PBE0-D3(BJ)//ωB97X-D3(BJ) predicts that the gas-phase oxygen transfer Ir(C2H4)Cp + N2O → IrO(C2H4)Cp + N2 (remark: the same calculation in ωB97M-V missed its lab check on transition metals' reaction enthalpies) has a reaction enthalpy at 298 K of -173.7 kJ/mol. r2SCAN-D4//ωB97X-D3(BJ) gives the gas-phase addition MoOF4 + SiH4 → Mo(SiH3)(OH)F4 (remark: not checked against measurements; a species has a lower, rearranged form) a reaction enthalpy at 298 K of 113.2 kJ/mol. CCSD(T)//PBE0-D3(BJ) predicts that the gas-phase reaction AsH2Br → AsH + HBr (remark: not checked against measurements) has a reaction enthalpy at 298 K of 175.2 kJ/mol. ωB97M-V//ωB97X-D3(BJ) predicts that the gas-phase protolysis SiH2I2 + HI → SiHI3 + H2 has a reaction enthalpy at 298 K of -60.3 kJ/mol, a Gibbs energy of reaction at 100 °C and 1 bar of -48.0 kJ/mol, a Gibbs energy of reaction at 200 °C and 1 bar of -44.6 kJ/mol, a Gibbs energy of reaction at 300 °C and 1 bar of -41.4 kJ/mol and a Gibbs energy of reaction at 400 °C and 1 bar of -38.2 kJ/mol. RPBE//PBE0-D3(BJ) gives the gas-phase reaction CH3CH2C(O)CHCHCCH → CH2C(O)CHCHCCH + CH3 (remark: not checked against measurements) a reaction enthalpy at 298 K of 306.9 kJ/mol. RPBE//PBE0-D3(BJ) predicts that the gas-phase reaction Al(CH3)ClI → AlClI + CH3 (remark: not checked against measurements) has a reaction enthalpy at 298 K of 298.3 kJ/mol. ωB97M(2)//PBE0-D3(BJ) gives the gas-phase reaction ZnH(tBu) → ZnH2 + Me2C=CH2 (remark: not checked against measurements) a reaction enthalpy at 298 K of 75.0 kJ/mol. ωB97M-V//PBE0-D3(BJ) gives the gas-phase reaction Hf(OMe)3(OiPr) → Hf(OH)(OMe)3 + propene (remark: not checked against measurements) a reaction enthalpy at 298 K of 66.5 kJ/mol, a Gibbs energy of reaction at 298 K and 1 bar of 8 kJ/mol, a Gibbs energy of reaction at 500 K and 1 bar of -34 kJ/mol and a Gibbs energy of reaction at 700 K and 1 bar of -77 kJ/mol. CCSD(T)//ωB97X-D3(BJ) predicts that the gas-phase reaction Si(CH3)3(N(CH3)2) + Si(NH2)4 → Si(CH3)3(NH2) + Si(NH2)3(N(CH3)2) (second reactant: a molecular model of an amino group; surface modeled: silicon nitride) (remark: not checked against measurements) has a reaction enthalpy at 298 K of 3.0 kJ/mol. PBE0-D3(BJ)//ωB97X-D3(BJ) gives the gas-phase reaction between AlH(CH3)2 and atomic Cl yielding Al(CH3)2 and HCl by abstraction a reaction enthalpy at 298 K of -86.6 kJ/mol. r2SCAN-D4//ωB97X-D3(BJ) gives the gas-phase reaction Hf(CH3O)3Cp + cyclo[NHSiH2NHSiH2] → Hf(cyclo[NSiH2NHSiH2])(CH3O)2Cp + CH3OH (second reactant: a molecular model of a silazane ring of two Si; surface modeled: silicon nitride) (remark: not checked against measurements; a structure keeps a stray imaginary mode) a reaction enthalpy at 298 K of 37.7 kJ/mol. r2SCAN-D4//ωB97X-D3(BJ) predicts that the gas-phase oxidative addition Ni(CO)3 + SiH4 → NiH(SiH3)(CO)3 (remark: the same calculation in ωB97M-V missed its lab check on transition metals' reaction enthalpies; a species has a lower, rearranged form) has a reaction enthalpy at 298 K of -1.3 kJ/mol. ωB97M-V//ωB97X-D3(BJ) gives TaBr5 + HI → TaBr4I + HBr (gas-phase protonolysis) (remark: this method missed its lab check on transition metals' reaction enthalpies) a reaction enthalpy at 298 K of 13.3 kJ/mol, a Gibbs energy of reaction at 100 °C and 1 bar of 10.5 kJ/mol, a Gibbs energy of reaction at 200 °C and 1 bar of 9.9 kJ/mol, a Gibbs energy of reaction at 300 °C and 1 bar of 9.4 kJ/mol and a Gibbs energy of reaction at 400 °C and 1 bar of 8.8 kJ/mol. r2SCAN-D4//PBE0-D3(BJ) gives the gas-phase reaction Zn(NMe2)2 + NH3 → Zn(NH2)(NMe2) + HNMe2 (remark: not checked against measurements) a reaction enthalpy at 298 K of -6.1 kJ/mol. PBE0-D3(BJ) gives the gas-phase reaction SiHMe3 + H2O → SiMe3(OH) + H2 a reaction enthalpy at 298 K of -83.0 kJ/mol and a reaction entropy at 298 K and 1 bar of -19 J/(mol K). ωB97M(2)//PBE0-D3(BJ) gives the gas-phase reaction TeHI → Te + HI (remark: not checked against measurements; spin-orbit coupling is treated only roughly) a reaction enthalpy at 298 K of 139.7 kJ/mol. CCSD(T)//PBE0-D3(BJ) gives the gas-phase reaction Al(dmap)I2 → Al(CH3N(CH2)CH2CH(CH3)O)I + HI (dmap: 1-dimethylamino-2-propoxide) (remark: not checked against measurements) a reaction enthalpy at 298 K of 280.4 kJ/mol. ωB97M(2)//PBE0-D3(BJ) gives the gas-phase reaction AlH(CH3)F → Al(CH3) + HF (remark: not checked against measurements) a reaction enthalpy at 298 K of 292.8 kJ/mol. optB88-vdW//PBE0-D3(BJ) gives the gas-phase reaction Sc(Me-amd)Cp2 → Sc(CH3)Cp2 + CH3NCNCH3 (Me-amd: N,N'-dimethylacetamidinate) (remark: not checked against measurements) a reaction enthalpy at 298 K of 285.0 kJ/mol. rev-vdW-DF2//PBE0-D3(BJ) predicts that the gas-phase reaction MoOI2 → MoI2 + O (remark: not checked against measurements) has a reaction enthalpy at 298 K of 717.6 kJ/mol. ωB97M(2)//PBE0-D3(BJ) predicts that the gas-phase reaction B(NiPr2)3 → BH(NiPr2)2 + iPrN=CMe2 (remark: not checked against measurements) has a reaction enthalpy at 298 K of 84.4 kJ/mol. r2SCAN+rVV10//PBE0-D3(BJ) predicts that the gas-phase reaction Al(Me-amd)Cl2 → Al(CH3NC(CH3)NCH2)Cl2 + H (Me-amd: N,N'-dimethylacetamidinate) (remark: not checked against measurements) has a reaction enthalpy at 298 K of 347.6 kJ/mol. CCSD(T)//PBE0-D3(BJ) predicts that the gas-phase reaction RuCp(allyl)(CO) + NH3 → RuCp(NH2)(CO) + propene (remark: not checked against measurements) has a reaction enthalpy at 298 K of 98.1 kJ/mol. rev-vdW-DF2//PBE0-D3(BJ) predicts that the gas-phase reaction Rh(Me-amd)(CO)2 → Rh(CO)2 + Me-amd (Me-amd: N,N'-dimethylacetamidinate) (remark: not checked against measurements) has a reaction enthalpy at 298 K of 374.1 kJ/mol.